DFT results

gaseous dmbd, name: 2,3-dimethyl-1,3-butadiene by ωB97M-V//ωB97X-D3(BJ) => change in cation energy upon geometry optimization from the neutral structure -0.22 eV
rutile GeO2, nearest-neighbor H_i–V_Ge pair, charge -3, atom: O with 1 H at 0.99 Å and 2 Ge at 1.88 to 1.89 Å, 1.0 Å from the defect by r2SCAN ΔSCF (remark: such values missed their lab check) => ΔEB(O 1s) relative to the perfect crystal -0.09 eV, initial-state term of ΔEB(O 1s) (defective minus perfect crystal) -0.66 eV, core-hole screening component of the oxygen 1s XPS chemical shift vs. the defect-free crystal 0.57 eV